{"compound": "TcPdAl2", "space_group": "P4/mmm", "system": "(311) surface", "method": "r2SCAN meta-GGA", "specific surface energy [J m-2]": 2.33}
{"compound": "Al3Ta2C4", "space_group": "P6_3/mmc", "system": "(0001) face", "method": "r2SCAN meta-GGA", "specific surface energy [J m-2]": 1.44}
{"compound": "W2Ta", "space_group": "Fmmm", "system": "(010) face", "method": "r2SCAN meta-GGA", "specific surface energy [J m-2]": 3.21}
{"compound": "HgAs2", "space_group": "I4_122", "system": "(211) face", "method": "r2SCAN+D4", "specific surface energy [J m-2]": 0.42}
{"compound": "Ca3Au2Bi2", "space_group": "Immm", "system": "(110) surface", "method": "r2SCAN+rVV10", "specific surface energy [J m-2]": 0.58}
{"compound": "Fe3GaSn2", "space_group": "P6/mmm", "system": "(20-21) surface", "method": "r2SCAN meta-GGA", "specific surface energy [J m-2]": 1.27}
{"compound": "CoFe8", "space_group": "I4/mmm", "system": "(332) face", "method": "r2SCAN meta-GGA", "specific surface energy [J m-2]": 2.68}
{"compound": "PtNi7Si8", "space_group": "P-1", "system": "(010) face, non-spin-polarized", "method": "r2SCAN meta-GGA", "specific surface energy [J m-2]": 1.86}
{"compound": "MnAm2N3", "space_group": "Immm", "system": "(101) surface", "method": "r2SCAN meta-GGA", "specific surface energy [J m-2]": 1.46}
{"compound": "CrTaO4", "space_group": "I41md", "system": "(100) surface", "method": "r2SCAN meta-GGA", "specific surface energy [J m-2]": 1.15}
{"compound": "SnPd2Lu2", "space_group": "P4/mbm", "system": "(201) face", "method": "r2SCAN meta-GGA", "specific surface energy [J m-2]": 1.17}
{"compound": "Ruddlesden-Popper ZrSr2O4", "space_group": "I4/mmm", "system": "(110) face", "method": "r2SCAN meta-GGA", "specific surface energy [J m-2]": 0.96}